DFT results

extra O atom at an interstitial site near the amorphous Al<sub>2</sub>O<sub>3</sub>/amorphous InGaZnO<sub>4</sub> interface, 0.5 Å inside a-InGaZnO<sub>4</sub> from interface 1, coordinated by 1 O (q = +2) or by 2 Ga and 1 Zn (q = -2) by HISS (remark: one site in one model; the same calculation in HSE06 missed its lab check) -> effective Hubbard correlation energy U of the defect at charge +1 0.19 eV
low quartz (SiO<sub>2</sub>), C<sub>Si</sub>-F<sub>O</sub> associate, charge 0, C1 symmetry, local vibrational mode: the highest of 4, mainly a stretch of O-C by PBEsol at r2SCAN's lattice (remark: its lab check passed, but had no case like this) -> harm. freq. 1295 1/cm
extra La atom in OSG (SiCOH) with a CH3:Si ratio of 1:3, in the 0 charge state, mean over the most stable site of each cell by r2SCAN (remark: this method missed its lab check; the glass is a bond-switching model) -> nearest-neighbour distance from La 2.20 Å
bare (10-10) face of GaN, surface Ga atom (bonded to 4 N; 0.8 Å below the surface's top heavy atom; one of 6 alike) by r2SCAN ΔSCF on r2SCAN+rVV10 geometries (remark: its lab check passed, but had no case like this; its calibration, in a metal, may not carry over) -> Ga 2p3/2 BE (vs. E<sub>vac</sub>, one-point calibration to experiment) 1121.22 eV
beta-Ga<sub>2</sub>O<sub>3</sub> (C2/m), migration of the Ti<sub>Ga</sub>–V<sub>Ga</sub> pair, path: the lowest for long-range travel along one line, charge -2 by r2SCAN (remark: not checked against measurements) -> minimum eigenvalue of ΔP<sub>ij</sub> = P<sub>ij</sub>(saddle) − ⟨P<sub>ij</sub>(ground state)⟩, averaged over orientations, P being the elastic dipole tensor (positive for expansion) -4.7 eV, middle principal value of the elastic dipole difference between the transition state and the orientational average of the ground state, positive for expansion 9.8 eV, max. principal value of the migration dipole tensor, transition state minus orientational average of the ground state (> 0 for expansion) 12.8 eV
orthorhombic Hf0.5Zr0.5O2 between W(001) electrodes with 6.0 more O per nm², O atom (bonded to 2 Zr at 2.00 to 2.20 Å and 1 W at 2.23 Å; 2.0 Å into the orthorhombic Hf0.5Zr0.5O2 from the electrode's outer plane that the polarization points towards) in a stack by r2SCAN (remark: one small model of the interface; the stack has a lower, rebuilt form) -> ground-state net Bader charge on the oxygen atom -1.31 e, number of electrons gained by the core-ionized atom in bands within ~1 eV of E<sub>F</sub> -0.02
the gas-phase dissociative ionization e⁻ + C5F12 → CF3CF2CF2CF2CF2⁺ + F + 2 e⁻, parent molecule: perfluoropentane by ωB97M-V//ωB97X-D3(BJ) -> thermochemical threshold at 0 K 14.08 eV
amorphous InGaZnO<sub>4</sub> generated with a cooling rate of 270 K/ps, O atom (bonded to 1 In, 1 Ga and 2 Zn at 1.86 to 2.22 Å), undefected host, quenched structure no. 6 by r2SCAN with semicore states (remark: such values missed their lab check; a learned potential made the glass) -> NQCC C_Q for ¹⁷O 3.94 MHz